Simulation summary

| crystal | space group | functional | net magnetic moment μ [μ_B/atom] |
|---|---|---|---|
| monoclinic Cu<sub>2</sub>ZnSiSe<sub>3</sub>S | #8 | r2SCAN | 0.0 |